- PbFe₃Ge₂ [P-6m2], on the lattice of Fe3Sn2Pb: LDA net spin moment 1.20 μ_B/atom
- B2 GaCo, -1% uniaxial strain along [001]: SG4 (remark: doubtful: the average over energy may be far from the value at the Fermi level itself, and can even change the other way) DOS near EF (about ±0.2 eV) 0.685 states/eV per atom, avg. Fermi velocity vF 2.690 10⁵ m/s
- ZnBeTeS [Pm]: SevenNet-l3i5+D3(BJ) (machine-learned potential) shear modulus (VRH average) 27.32 GPa, Hill-averaged Young's modulus 71.42 GPa, highest Γ-point phonon frequency of the simulation cell 476.4 cm⁻¹, ΔH_mix relative to BeZnTe₂ (Pmn21) and BeZnS₂ (Pmn21) 83.00 meV per atom, isotropic Poisson ratio (VRH) 0.307, longitudinal acoustic velocity (polycrystalline average) 4.563 km s⁻¹
- ScAgCuSi [F-43m]: RPA@r²SCAN E_f -0.15 eV per atom
- Ti3Ru [Cmcm]: mBEEF volume 15.4 A^3/atom
- AuRb₂Br₃Cl [Amm2]: MS-B86bl (remark: doubtful: it includes the strain energy of another functional's geometry) E_f -1.11 eV per atom
- NiAs-type MgTe: r²SCAN+D3(BJ)-ATM εs 17.4; vs experimental value: MgTe (β, wurtzite, P63mc): static permittivity = 6.1
- PdKRb₂Cl₂F₄ [I4/m]: PET-MAD-S 1.6 (machine-learned potential) E_f -2.13 eV per atom
- GaInPAs [R3m], -3% biaxial strain in the (0001) plane: rev-vdW-DF2 ΔE vs. the undeformed cell 19.33 meV per atom, average in-plane normal stress (+ tensile, − compressive) -4.345 GPa
- Y₂NBi [P4/nmm], -1% biaxial strain in the (110) plane: r²SCAN+SOC DOS near EF (about ±0.2 eV) 0.071 states/eV per atom, ΔE vs. the undeformed cell 2.779 meV per atom, average in-plane normal stress (+ tensile, − compressive) -1.957 GPa
- V₄C₃O [Cmmm]: r²SCAN ρ(300 K) 34.7 μΩ cm
- InCoPdSc [F-43m]: r²SCAN theoretical band-gap energy 0.00 eV
- PtRh₂V [P4/mmm]: PBEsol (remark: without LO-TO splitting) maximum zone-center phonon frequency (no LO-TO splitting) 231 cm⁻¹
- BiKCsF₆ [P3m1]: PBEsol volume 18.6 A^3/atom
- LiIrNb [P-62m], on the lattice of NbIrZn: LDA theoretical band-gap energy 0.00 eV
- CdPb₂SSe₂ [Imm2]: r²SCAN lowest zone-center optical phonon frequency (negative if imaginary) -32.12 cm⁻¹
- ZrTi2Mo [P4/mmm]: LAK volume 19.0 A^3/atom
- NbTiHfN₃ [I4mm], at 4.5 GPa: SevenNet-0 (machine-learned potential) volume 10.8 A^3/atom
- InAgCd₂S₄ [Cm]: HSE06 theoretical lowest direct bandgap 1.258 eV
- KLi2VSe4 [I-42m]: PBEsol E_f -0.92 eV per atom
- Al₃Ni₂La [P6/mmm]: MACE-MPA-0 (machine-learned potential) E_f -0.59 eV per atom
- ReK₂RbO₄ [I-4], -1.6% biaxial strain in the (001) plane: SevenNet-0 (machine-learned potential) (remark: without LO-TO splitting) maximum zone-center phonon frequency (no LO-TO splitting) 764 cm⁻¹
- InScO3 [R3c]: r²SCAN E_f -2.81 eV per atom
- pyrite TiO₂: r²SCAN mean clamped-ion dielectric constant 8.617, n∞ (orientational average) 2.936, extraordinary minus ordinary refractive index 0.000; vs experimental value: TiO2 (anatase, I41/amd): refractive index = 2.55 (powder); TiO2 (rutile, P42/mnm): electronic permittivity = 7.37 (weighted mean over directions), size of the birefringence = 0.287 (at 589 nm)
- NiGdAs [P6₃/mmc], on the lattice of LaNiAs: PBEsol+DMFT maximum PM-phase persistent d-shell moment 0.040 Bohr magnetons, max. d-shell μ_inst 0.983 Bohr magnetons, quasiparticle mass renormalisation 1.121
- Zr₃HfC [Pm-3m], on the lattice of HfZr3O: HSE06 DOS near EF (about ±0.2 eV) 0.917 states/eV per atom
- BeZn3S3Se [R3m]: PBEsol mh* (harmonic average over directions) 0.388 m_0, shear modulus (VRH average) 35.77 GPa, Hill-averaged Young's modulus 93.02 GPa, elastic constant C11 125.7 GPa, elastic constant C12 55.28 GPa
- LiCsI₂ [P4/nmm]: HSE06 theoretical lowest direct bandgap 4.868 eV
- Ni₃Nb [Pmmn], -2% uniaxial strain along [010]: r²SCAN DOS near EF (about ±0.2 eV) 0.607 states/eV per atom, ΔE vs. the undeformed cell 4.850 meV per atom, uniaxial stress (+ tensile, − compressive) -6.650 GPa
- PtCa₃Sr [Pm-3m]: r²SCAN DOS near EF (about ±0.2 eV) 0.650 states/eV per atom, directionally averaged bare plasma frequency 3.223 eV, ρ × λ (directional average) 23.77 10⁻¹⁶ Ω m²
- Mg₂SrH₆ [P-31m]: SCAN+rVV10 E_f -0.41 eV per atom
- BiAs₃S₂Te₄ [R3m]: HSE06+D3(BJ) theoretical lowest direct bandgap 0.607 eV, mh* (harmonic average over directions) 0.103 m_0